r²SCAN gives Sb substituting for S in Cu3AsS4 (space group P-43m) (1 in 16) a D(E) averaged from about 0.4 eV below to about 0.4 eV above E_F of 0.380 states/eV per atom.
mBEEF gives a neutral Al vacancy in full-Heusler ScAu2Al (periodic cell with 32 atoms) a D(E) averaged from about 0.4 eV below to about 0.4 eV above E_F of 0.422 states/eV per atom.
GGA-PBEsol gives HfCo2P2 (space group P-3m1) a D(E) averaged from about 0.4 eV below to about 0.4 eV above E_F of 0.699 states/eV per atom.
GGA-PBEsol predicts that a Pb dopant on an Al site in Sr6Zn5Al (space group P2/m) (1-in-4 replacement) has a D(E) averaged from about 0.4 eV below to about 0.4 eV above E_F of 0.664 states/eV per atom.
GGA-PBEsol predicts that the neutral Si self-interstitial in Ba5Ga5Si (space group P-6m2) (periodic cell with 33 atoms) has a D(E) averaged from about 0.4 eV below to about 0.4 eV above E_F of 0.461 states/eV per atom.
HISS predicts that Ag6InAl (space group R-3) has a D(E) averaged from about 0.4 eV below to about 0.4 eV above E_F of 0.228 states/eV per atom.
r2SCAN+rVV10 predicts that NiAl3 (nickel trialuminide) (space group Pnma) has a D(E) averaged from about 0.4 eV below to about 0.4 eV above E_F of 0.266 states/eV per atom.
TM gives a neutral Mg-on-Ga antisite in MgLaGa2Al (space group I-4m2) (periodic cell with 25 atoms) a D(E) averaged from about 0.4 eV below to about 0.4 eV above E_F of 0.395 states/eV per atom.
HSE gives a K dopant on a Sr site in SrSi2 (strontium disilicide) (space group R-3m) (1-in-8 replacement) a D(E) averaged from about 0.4 eV below to about 0.4 eV above E_F of 0.117 states/eV per atom.
BEEF-vdW predicts that a Cd dopant on a Ga site in La2Ni2Ga (space group C2/c) (1-in-6 replacement) has a D(E) averaged from about 0.4 eV below to about 0.4 eV above E_F of 0.791 states/eV per atom.
GGA-PBEsol predicts that FeCo2PtNi4 (space group P4mm) has a D(E) averaged from about 0.4 eV below to about 0.4 eV above E_F of 1.092 states/eV per atom, a DOS spin polarization near E_F of -47.63 % and a largest local spin magnetic moment μ_spin of 2.747 μB.
vdW-DF3-opt2 predicts that Ca3GeN (space group Pm-3m) has a D(E) averaged from about 0.4 eV below to about 0.4 eV above E_F of 0.684 states/eV per atom.
r2SCAN+D3(BJ) gives a Mg dopant on a Ta site (site 1 of 2) in 4Hb-tantalum(IV) sulfide (space group P6_3/mmc) (1-in-12 replacement) a D(E) averaged from about 0.4 eV below to about 0.4 eV above E_F of 0.435 states/eV per atom.
HSEsol predicts that a neutral Ba vacancy (13-fold site) in Ba4Ag2Ga (space group R-3m) (periodic cell with 28 atoms) has a D(E) averaged from about 0.4 eV below to about 0.4 eV above E_F of 0.722 states/eV per atom.
HSE predicts that Ba2Ga3Si (space group Fmmm) has a D(E) averaged from about 0.4 eV below to about 0.4 eV above E_F of 0.346 states/eV per atom.
DFT-LDA predicts that a neutral He interstitial in Y3Si2 (space group P4/mbm) (periodic cell with 30 atoms) has a D(E) averaged from about 0.4 eV below to about 0.4 eV above E_F of 0.851 states/eV per atom.
HSE predicts that a neutral Ni-on-Mg antisite in MgRuNiGa (space group F-43m) (periodic cell with 32 atoms) has a D(E) averaged from about 0.4 eV below to about 0.4 eV above E_F of 0.324 states/eV per atom.
r²SCAN gives Hf substituting for Y in MgYSc4 (space group P4/mmm) (1 in 4) a D(E) averaged from about 0.4 eV below to about 0.4 eV above E_F of 1.463 states/eV per atom.
vdW-DF2 predicts that CrNbF6 (space group P4/mmm) has a D(E) averaged from about 0.4 eV below to about 0.4 eV above E_F of 0.371 states/eV per atom, a DOS spin polarization near E_F of -34.04 % and a largest local spin magnetic moment μ_spin of 3.014 μB.
DFT-LDA gives a Zn dopant on an Al site (next to 4 Co and 4 Ti) in TiTaCo2Al4 (space group P4mm) (25% Zn doping) a D(E) averaged from about 0.4 eV below to about 0.4 eV above E_F of 0.717 states/eV per atom.
GGA-PBEsol gives Y2RuIr3Si4 (space group C222) a D(E) averaged from about 0.4 eV below to about 0.4 eV above E_F of 0.492 states/eV per atom.
r2SCAN+SOC predicts that a Cd dopant on an Al site (next to 6 Al and 8 Ru) in Ru3PtAl4 (space group Pmmm) (1-in-16 replacement) has a D(E) averaged from about 0.4 eV below to about 0.4 eV above E_F of 0.543 states/eV per atom.
vdW-DF3-opt2 gives Hf3Zr13W2P18 (space group C2) (far pair) a D(E) averaged from about 0.4 eV below to about 0.4 eV above E_F of 0.554 states/eV per atom.
As measured, YMn2Ge2 (phase not stated) has an ordered moment of 1.8 μB (for Mn, 80 K, approximate, common to the compound series, neutron diffraction). r²SCAN gives YMn2Ge2 (space group Fmmm) a D(E) averaged from about 0.4 eV below to about 0.4 eV above E_F of 0.539 states/eV per atom, a DOS spin polarization near E_F of -16.22 % and a largest local spin magnetic moment μ_spin of 2.517 μB.